Compound; Space group; Case; Method; Remark; Result; lab value
TiZn; No. 221; with the lattice vectors of MnZn; DFT-PBEsol; -; "mean distance to the nearest neighbour 2.543 Å; mean distance from the Ti site to its 8 nearest neighbours 2.543 Å"; -
Li5MnF8; No. 65; -; PBE+U; -; "lattice constant a 5.669 Å; lattice constant b 8.930 Å; lattice constant c 5.802 Å"; -
WMoSe2Te2; No. 187; biaxially strained by +1% in the (0001) plane; PBE+D3(BJ); -; "energy relative to the unstrained cell 2.459 meV/atom; mean in-plane stress, positive in tension 1.848 GPa"; -
zinc-blende aluminium phosphide; -; -; DFT-PBE; -; "mean electronic relative permittivity 8.158; long-wavelength refractive index (mean over directions) 2.856; birefringence (extraordinary less ordinary index) 0.000"; electronic permittivity 7.5 (sphalerite, derived from refractive index measurements), refractive index 2.97 (at the band-gap photon energy)
vanadium ditelluride; -; sheet; DFT-PBE; -; "mean distance to the nearest neighbour 2.708 Å; height between the outermost atoms 3.466 Å; lattice constant a 3.603 Å; mean distance from the Te site to its 3 nearest neighbours 2.708 Å"; -
WGeSi; No. 8; -1.2% strain applied along the [100] axis; DFT-PBEsol; -; calculated band gap 0.00 eV; -
tetragonal germanium oxide; -; (001) in-plane biaxial strain of -3%, no out-of-plane cell relaxation; rigid-ion Morse (force field); -; "energy relative to the unstrained cell 36.87 meV/atom; mean in-plane stress, positive in tension -22.76 GPa"; -
AuTe2I; Pmma; -; LAK; doubtful; density of states within about 0.2 eV of the Fermi level 0.118 states/eV per atom; -
Ir4C; No. 221; -; DFT-r2SCAN; -; formation energy 0.69 eV/atom; -
K2WAgI6; No. 225; -; DFT-PBEsol; -; formation energy -0.60 eV/atom; -
SrHfCu2Sb4; No. 99; P = 4 GPa; PET-MAD-S 1.6 (machine-learned potential); -; volume 21.7 Å³/atom; -
TiCrC2; No. 123; -; WC; doubtful; "density of states within about 0.2 eV of the Fermi level 0.635 states/eV per atom; mean Fermi velocity 3.581 10⁵ m/s"; -